Computed values

crystal & space group & functional & ρ$_{calc}$ [g/cm3] & E$_{hull}$ (compound itself excluded from the hull) [meV per atom] & atomization energy per atom [eV/atom] \\
\hline
Mo$_{4}$O$_{11}$Y$_{4}$ & Pbam, orthorhombic & r2SCAN+rVV10 & 6.41 & -48 & 6.84 \\